Computed values

surface reaction NHNH_ads → NHN_ads + H_ads on single-crystal Mo(110) / rev-vdW-DF2 / breaking N-H bond distance at the TS 1.43 Å / imaginary frequency of the transition state (magnitude, rigid slab) 1324 1/cm / net atomic Bader charges summed over the adsorbate in the transition state -1.19 e / ZPE difference between transition state and initial state -0.20 eV
the reaction MoO(NH2)Cl2* → MoO(HCl)(NH)Cl* on Mo/N-terminated β-Mo2N(001) / rev-vdW-DF2 / breaking N-H bond distance at the TS 1.55 Å / length of the forming Cl-H bond in the transition state 1.43 Å / imaginary frequency of the transition state (magnitude, rigid slab) 418 1/cm / net atomic Bader charges summed over the adsorbate in the transition state -1.07 e / ZPE difference between transition state and initial state -0.20 eV